Simulation summary

| Formula | Symmetry | System | Method | Remark | Result |
|---|---|---|---|---|---|
| tetragonal InTiHf₂N | P4/mmm, tetragonal | neutral vacancy on the nitrogen sublattice (VN), 30-atom supercell | HSE06 | doubtful: the moment doesn't fit the electron count, so bands are partly filled on this k-mesh | calculated gap between filled and empty levels 0.000 eV; net spin moment of the cell 1.5 μB; largest spin moment on one atom 0.651 μB |
| ScBr₃ | - | oxygen on the bromine site (OBr) in a sheet, 1 out of 24 | HSE06 | doubtful: it includes the strain energy of another functional's geometry | substitution energy 1.1 eV |